triclinic MgFe4O5 (#2), double counting: following, bands: pbesol, kelvin: 600 by PBEsol+DMFT at 600 K, paramagnetic => E_g (DMFT, paramagnetic) 2.5 eV, largest persistent on-site moment along one axis in the paramagnetic DMFT solution 3.86 Bohr magnetons, largest instantaneous local magnetic moment along one axis from DMFT 3.88 Bohr magnetons
rhombohedral VSiO3 (#148), double counting: following, bands: r2scan, kelvin: 600 by r2SCAN+DMFT at 600 K, paramagnetic => E_g (DMFT, paramagnetic) 3.2 eV, largest persistent on-site moment along one axis in the paramagnetic DMFT solution 2.89 Bohr magnetons, largest instantaneous local magnetic moment along one axis from DMFT 2.96 Bohr magnetons
monoclinic AlVSiBO6 (#14), double counting: following, bands: r2scan, kelvin: 600 by r2SCAN+DMFT at 600 K, paramagnetic => E_g (DMFT, paramagnetic) 5.4 eV, largest persistent on-site moment along one axis in the paramagnetic DMFT solution 2.97 Bohr magnetons, largest instantaneous local magnetic moment along one axis from DMFT 3.02 Bohr magnetons
orthorhombic V2SiO4 (#74), double counting: following, bands: r2scan, kelvin: 600 by r2SCAN+DMFT at 600 K, paramagnetic => E_g (DMFT, paramagnetic) 3.0 eV, largest persistent on-site moment along one axis in the paramagnetic DMFT solution 2.93 Bohr magnetons, largest instantaneous local magnetic moment along one axis from DMFT 2.99 Bohr magnetons